compound; system; functional; remark; result
Hf₀.₅Zr₀.₅O₂ in the polar orthorhombic Pca2_1 structure with Y replacing 3.12% and Gd replacing 3.12% of the cations, charge-balanced by vacancies on 1.56% of the O sites; stress-free, one quasi-random Hf15Zr15YGdO63 cell, lowest unconstrained path found for polarization reversal in 32 formula units; HSE06 on r2SCAN+rVV10 geometries; not checked against measurements; polarisation switching barrier 40.1 meV per formula unit
polar orthorhombic (Pca21) ZrO₂ with Sc on 3.12% of the cation sites and Nb on 3.12% of the cation sites; stress-free, one quasi-random Zr30ScNbO64 cell, uniform polarization reversal with the polar and spacer layers swapping roles; PBEsol; "not checked against measurements; another path to the same state is lower"; polarisation switching barrier 100.1 meV per formula unit
wurtzite GaN with 16.7% Sc on the cation sublattice; stress-free, one quasi-random Ga40Sc8N48 cell, lowest unconstrained path found for polarization reversal in 48 formula units; HSE06 on r2SCAN+rVV10 geometries; not checked against measurements; polarisation switching barrier 94.6 meV per formula unit
wurtzite AlN with 33.3% Gd on the cation sublattice; (0001) film at 0% biaxial strain, one quasi-random Al32Gd16N48 cell, lowest unconstrained path found for polarization reversal in 48 formula units; r2SCAN+rVV10; not checked against measurements; polarisation switching barrier 25.6 meV per formula unit
polar orthorhombic (Pca21) HfO2 with Si on 6.25% of the cation sites; (001) film at -2% biaxial strain, one quasi-random Hf30Si2O64 cell, uniform polarization reversal through the tetragonal structure; r2SCAN+rVV10; "not checked against measurements; the tetragonal structure is distorted"; "polarisation switching barrier 60.9 meV per formula unit; ΔE(reversed − initial), same dopant site occupancy 8.8 meV per formula unit; spontaneous polarisation along c, taken as half the switched charge 52.2 μC cm⁻²"
polar orthorhombic (Pca21) HfO2 with Ce on 6.25% of the cation sites; (001) film at -1% biaxial strain, one quasi-random Hf30Ce2O64 cell, uniform polarization reversal with oxygen crossing the cation planes, through Pbcm; r2SCAN+rVV10; not checked against measurements; "polarisation switching barrier 157.5 meV per formula unit; ΔE(reversed − initial), same dopant site occupancy -0.1 meV per formula unit; spontaneous polarisation along c, taken as half the switched charge 68.9 μC cm⁻²"
Ba-substituted polar orthorhombic ZrO₂ with Ba on 3.12% of cation sites and 1.56% of the O sites vacant to compensate it; (001) film at -1% biaxial strain, one quasi-random Zr31BaO63 cell, uniform polarization reversal with oxygen crossing the cation planes, through Pbcm; PBEsol; not checked against measurements; "polarisation switching barrier 125.8 meV per formula unit; ΔE(reversed − initial), same dopant site occupancy -0.1 meV per formula unit; spontaneous polarisation along c, taken as half the switched charge 62.4 μC cm⁻²"
wurtzite ZnO with 8.33% Be on the cation sublattice; stress-free, one quasi-random Zn44Be4O48 cell, lowest unconstrained path found for polarization reversal in 48 formula units; LDA; not checked against measurements; polarisation switching barrier 63.2 meV per formula unit
Lu-substituted polar orthorhombic HfO₂ with Lu on 6.25% of cation sites and 1.56% of the O sites vacant to compensate it; stress-free, one quasi-random Hf30Lu2O63 cell, uniform polarization reversal with oxygen crossing the cation planes, through Pbcm; r2SCAN; not checked against measurements; "polarisation switching barrier 180.6 meV per formula unit; ΔE(reversed − initial), same dopant site occupancy 2.6 meV per formula unit; spontaneous polarisation along c, taken as half the switched charge 68.3 μC cm⁻²"
Y-substituted polar orthorhombic ZrO₂ with Y on 6.25% of cation sites and 1.56% of the O sites vacant to compensate it; (001) film at 0% biaxial strain, one quasi-random Zr30Y2O63 cell, lowest unconstrained path found for polarization reversal in 32 formula units; HSE06 on r2SCAN+rVV10 geometries; not checked against measurements; polarisation switching barrier 28.1 meV per formula unit
polar Pca2₁ phase of ZrO₂ with 6.25 cat.% Ge; (111) film at +1% biaxial strain, one quasi-random Zr30Ge2O64 cell, lowest unconstrained path found for polarization reversal in 32 formula units; r2SCAN; "not checked against measurements; the path passes a structure below both polar states"; polarisation switching barrier 3.6 meV per formula unit
wurtzite ZnO with 50% Cd on the cation sublattice; stress-free, one quasi-random Zn24Cd24O48 cell, lowest unconstrained path found for polarization reversal in 48 formula units; r2SCAN+rVV10; not checked against measurements; polarisation switching barrier 51.0 meV per formula unit
wurtzite Al₀.₇₅Sc₀.₂₅N with 25% Ga on the cation sublattice; stress-free, one quasi-random Al24Sc12Ga12N48 cell, lowest unconstrained path found for polarization reversal in 48 formula units; r2SCAN+rVV10; not checked against measurements; polarisation switching barrier 83.0 meV per formula unit
wurtzite AlN with 4.17% B on the cation sublattice; (0001) film at 0% biaxial strain, one quasi-random Al46B2N48 cell, lowest unconstrained path found for polarization reversal in 48 formula units; r2SCAN+rVV10; not checked against measurements; polarisation switching barrier 87.7 meV per formula unit
polar orthorhombic (Pca21) ZrO2 with Ca on 3.12% of the cation sites and compensating vacancies on 1.56% of the O sites; (111) film at +2% biaxial strain, one quasi-random Zr31CaO63 cell, uniform polarization reversal with the polar and spacer layers swapping roles; LDA; not checked against measurements; "polarisation switching barrier 26.9 meV per formula unit; ΔE(reversed − initial), same dopant site occupancy 13.2 meV per formula unit; spontaneous polarisation along c, taken as half the switched charge 46.7 μC cm⁻²"
w-AlN with 12.5% Si and 4.17% compensating vacancies on the cation sublattice; stress-free, one quasi-random Al40Si6N48 cell, uniform polarization reversal through the layered hexagonal structure; r2SCAN+rVV10; not checked against measurements; "polarisation switching barrier 222.6 meV per formula unit; ΔE(reversed − initial), same dopant site occupancy 12.0 meV per formula unit; spontaneous polarisation along c, taken as half the switched charge 137.0 μC cm⁻²"